Calculations on BH3 adsorbed on bare Cu(111) (coverage 1.14 per nm², intact) with r2SCAN+rVV10 yield a shortest bond from adsorbate B to surface Cu of 2.11 Å, a shortest bond from adsorbate H to surface Cu of 1.86 Å and a largest change in B-H bond length on adsorption of 0.053 Å.